DFT results

DFT-r2SCAN run on F on N's site with added H near the interface of Si3N4 on the polar faces of GaN, 1.2 Å from the Si3N4/Ga-face GaN(0001) interface (interface 1), on the GaN side (remark: one site in one model; its depth differs with its charge; the same calculation in HSE06 missed its lab check) finished: transition level above valence band of GaN (+3/+1) = 1.50 eV
DFT-HSE06 run on missing N atom near the interface of a SiO2 film on GaN(1-100), 1.7 Å inside the GaN layer from interface no. 1, 4-fold Ga coordination (remark: one site in one model; the defect moves or rebonds away from this site; its rebonding leaves an atom further out short of a bond; this method missed its lab check) finished: transition level above valence band of GaN (+2/+1) = 0.20 eV, transition level below conduction band of GaN (+2/+1) = 3.01 eV, transition level above valence band of amorphous SiO2 (+2/+1) = 1.09 eV, transition level below conduction band of amorphous SiO2 (+2/+1) = 6.38 eV
HISS run on F on N's site with added H near the interface of Al2O3 on GaN(0001), 6.2 Å from the Al2O3/Ga-face GaN(0001) interface (interface 1), on the GaN side (remark: one site in one model; the same calculation in HSE06 missed its lab check) finished: transition level above valence band of GaN (+3/+1) = 1.69 eV